First-principles data

According to BLYP+D3, the (100) Al4GaP5 surface [I-4m2] (3.9 Å slab) has an electron affinity of 3.23 eV.